DFT results

crystal  theory  remark  result
film of Pm-3m HoRh(100) on Cmc2_1 SrBi2Ta2O9(100)  r2SCAN+rVV10 with HSE06 band edges  this method failed a lab check: a barrier's change between two metals on one substrate; 4f levels left out  electron barrier 0.162 eV; hole barrier 3.57 eV
P63/mmc Co(0001) on P-4m2 AlInAs2(100) [zincblende (110)]  r2SCAN+rVV10  -  shortest distance across 2.42 Å; interface dipole 0.729 eV